compound; space group; system; method; substitutional energy [eV]
gallium aluminum phosphide (Ga₃Al₄P₇); Imm2, No. 44; In atom occupying an Al lattice site (site 1 of 2), 1/8 substitution; MACE-MPA-0+D3(BJ) (machine-learned potential); 0.95